Computed values

ordered Al₀.₆₂₅Ga₀.₃₇₅Te₀.₅Se₀.₅, isolated sheet, in-plane strain: +1.6%, biaxial; PBEsol (remark: doubtful); conduction band minimum below the vacuum level: 4.02 eV
ordered In₀.₅Ga₀.₅S, isolated sheet, at the lattice parameters of InGaSe₂; LDA (remark: doubtful); conduction band minimum below the vacuum level: 5.14 eV
Pb2SSe, sheet, +2% biaxial strain in its plane; HSE06@PBE; conduction band minimum below the vacuum level: 2.93 eV
ordered AlSe₀.₅S₀.₅, isolated sheet; PBEsol; conduction band minimum below the vacuum level: 3.95 eV
Sn2ZnO3, sheet, +2% biaxial strain in its plane; PBEsol; conduction band minimum below the vacuum level: 2.94 eV
ordered Hf₀.₅Zr₀.₅SSe, isolated sheet, in-plane strain: -0.75%, biaxial; PBEsol; conduction band minimum below the vacuum level: 5.29 eV
HfSe₂, isolated sheet; HSE06; conduction band minimum below the vacuum level: 4.77 eV
ordered Hf₀.₅Zr₀.₅Se₂, isolated sheet; PBEsol; conduction band minimum below the vacuum level: 5.13 eV
ScGeBiSe4, sheet; PBEsol (remark: doubtful); conduction band minimum below the vacuum level: 5.27 eV
NiI2, sheet; PBEsol (remark: not the ground state); conduction band minimum below the vacuum level: 4.88 eV
InTe, sheet, on the lattice of InSe; PBE; conduction band minimum below the vacuum level: 3.78 eV
NiIBr, isolated sheet, in-plane strain: +1%, biaxial; PBEsol (remark: doubtful); conduction band minimum below the vacuum level: 4.77 eV